DFT results

Formula & Case & Functional & Si(central)–Si(leaving) bond length [angstrom] & Magnitude of the imaginary frequency ν‡ [1/cm] & Si···O distance for the bond being formed [angstrom] & Angle of the bond being formed to the leaving-group bond [degrees] \\
\hline
first transition state in the aqueous cleavage of the Si-Si bond of Si(OH)-Si at a corner of a ten-atom cage cut from silicon and capped with H, as on a (111) face (a cluster model of silicon) by OH⁻ & 3 further explicit waters, etchant at 1 mol/L, associative path; at this point: Si-O forms and H transfer & B3LYP-D4/C-PCM & 2.349 & 155 & 2.457 & 84 \\